Within DFT (PBEsol), phosphorus substituting for oxygen (P_O) (site 2 of 3) in monoclinic barium metavanadate (No. 12) (sublattice concentration 1/36) is found to have a net spin moment of the cell of 1 μB and a largest spin moment on one atom of 0.496 μB.
A neutral Si vacancy (site 4 of 7) in Sn5Si7 (Pmm2) (24-atom cell) was studied in PBEsol0 (remark: doubtful), where its net spin moment of the cell equals 0.500 μB and its largest spin moment on one atom equals 0.098 μB.
Vanadium substituting for hafnium in orthorhombic hafnium pentatelluride (No. 63) (sublattice concentration 1/6) was studied in rVV10 (remark: doubtful), where its net spin moment of the cell equals 0.987 μB and its largest spin moment on one atom equals 1.238 μB.
Nitrogen substituting for oxygen (N_O) (site 3 of 8) in triclinic O8 Se1 Ti3 (No. 1) (sublattice concentration 1/24) was studied in DFT (PBEsol), where its net spin moment of the cell equals 1 μB and its largest spin moment on one atom equals 0.557 μB.
Nickel substituting for lithium (Ni_Li) (site 1 of 3) in β-lithium orthotantalate (sublattice concentration 1/12) was studied in DFT (PBEsol), where its net spin moment of the cell equals 1 μB and its largest spin moment on one atom equals 0.897 μB.
Zirconium substituting for tantalum (Zr_Ta) in 6H-Ba4Ta2O9 (No. 176) (sublattice concentration 1/4) was studied in PBEsol+SOC, where its net spin moment of the cell equals 0.999 μB, its largest spin moment on one atom equals 0.383 μB and its largest orbital moment on one atom, in size equals 0.003 μB.
Copper substituting for zinc (Cu_Zn) (site 1 of 2) in rhombohedral zinc germanate (No. 148) (sublattice concentration 1/12) was studied in r2SCAN meta-GGA, where its net spin moment of the cell equals 1 μB and its largest spin moment on one atom equals 0.702 μB.
Within r2SCAN meta-GGA, a neutral Bi-on-S antisite (site 2 of 3) in a sheet of Bi5SbS3Te6 (30-atom cell) (remark: doubtful: the moment doesn't fit the electron count, so bands are partly filled on this k-mesh) is found to have a net spin moment of the cell of 0.611 μB and a largest spin moment on one atom of 0.105 μB.
Neutral hydrogen at an interstitial site (H_i) in triclinic Fe1 Mg1 O5 P1 (No. 1) (supercell of 32 atoms) was studied in SCAN (remark: doubtful), where its net spin moment of the cell equals 0.276 μB and its largest spin moment on one atom equals 4.009 μB.
Within PBEsol+D3(BJ), a neutral In-on-P antisite (next to 1 Al and 3 In) in InAl3P3As (R3m) (32-atom cell) (remark: doubtful) is found to have a net spin moment of the cell of 0.190 μB and a largest spin moment on one atom of 0.018 μB.
Germanium substituting for phosphorus (Ge_P) in monoclinic As3 Mg2 P1 Si2 (No. 5) (sublattice concentration 1/4) was studied in r2SCAN meta-GGA, where its net spin moment of the cell equals 1 μB and its largest spin moment on one atom equals 0.247 μB.
Within DFT-LDA, niobium substituting for cobalt (Nb_Co) in PdCoO2 delafossite (dopant: Nb, 25%) (remark: doubtful: the smearing may have much effect on the result) is found to have a net spin moment of the cell of 0.000 μB and a largest spin moment on one atom of 0.000 μB.
Within HSE06 hybrid DFT, gold substituting for germanium (Au_Ge) in orthorhombic Br1 Cl1 Ge1 (No. 31) (sublattice concentration 1/8) (remark: doubtful) is found to have a net spin moment of the cell of 0.000 μB and a largest spin moment on one atom of 0.000 μB.
Within r2SCAN meta-GGA, bismuth substituting for tellurium (Bi_Te) (site 2 of 5) in monoclinic Al1 Ga3 Se1 Te5 (No. 8) (sublattice concentration 1/15) (remark: doubtful) is found to have a net spin moment of the cell of 0.222 μB and a largest spin moment on one atom of 0.032 μB.
Within DFT (PBEsol), Na substituting for K in K2LiCrF6 (Fm-3m) (1 in 8) is found to have a net spin moment of the cell of 12 μB and a largest spin moment on one atom of 2.779 μB.
Within AM05, neutral antisite nitrogen on the carbon sublattice (N_C) in monoclinic C2 N2 Pb1 S2 (No. 15) (supercell of 28 atoms) is found to have a net spin moment of the cell of 1 μB and a largest spin moment on one atom of 0.772 μB.